crystal, symmetry, case, method, remark, surface energy [J/m²]
Ta3In2Se6, R32, "(10-11) surface, 10.1 Å film", LDA, doubtful: it includes the strain energy of another functional's geometry, 1.10
tetragonal PdFeP(100) surface, "P4/nmm, No. 129", d_slab = 10.8 Å, LDA, doubtful: it includes the strain energy of another functional's geometry, 2.30
tetragonal Ti4O5(001) surface, "I4/m, No. 87", d_slab = 6.2 Å, PBEsol, -, 1.18
tetragonal ZnHg2STe2(100) surface, "I-4m2, No. 119", d_slab = 6.5 Å, r2SCAN+D3(BJ)-ATM, -, 0.33
cubic CuPdIrTi(110) surface, "F-43m, No. 216", d_slab = 10.7 Å, HSE12s, doubtful: it includes the strain energy of another functional's geometry, 2.06
tetragonal PdV(110) surface, "P4/mmm, No. 123", d_slab = 5.6 Å, HSE06, doubtful: it includes the strain energy of another functional's geometry, 2.30
YRuSn2, Cmcm, "(001) surface, 11.0 Å film", PET-OMat-S (machine-learned potential), -, 1.05
cubic Al2NiPt(110) surface, "Fm-3m, No. 225", d_slab = 4.2 Å, HSE06, doubtful: it includes the strain energy of another functional's geometry, 1.52
hollandite-type manganese dioxide(110) surface, -, d_slab = 20.6 Å, HSE06, not the ground state, 0.89
monoclinic AuRbSeS2(100) surface, "C2/c, No. 15", d_slab = 12.1 Å, r²SCAN, "doubtful: the cells may differ in a second way, such as a distortion that only some of them made, so their differences needn't come from the stated change", 0.18
Hf2TiCrN4, I-4m2, "(100) surface, 6.6 Å film", PBEsol, -, 1.43
rhombohedral BiYO3(0001) surface, "R-3, No. 148", d_slab = 4.9 Å, r²SCAN, -, 1.48